Simulation summary

Crystal; Space group; System; Method; Result
lead sesquioxide; -; (001) slab, thickness t ≈ 9 Å; HISS; ionization energy 6.01 eV
orthorhombic Fe₄Pd₃Pt; #51; neutral missing Pd atom (site 2 of 3), 32-atom cell, μ_i = μ_i(pure element); DFT-PBEsol; defect formation energy 2.20 eV